{"formula": "hexagonal Ta3W3SiGe2", "sg": "#174", "xc": "AM05", "remark": "doubtful: it includes the strain energy of another functional's geometry", "energy of mixing from TaWSi and TaWGe in the P-62m structure [meV/atom]": 20.04}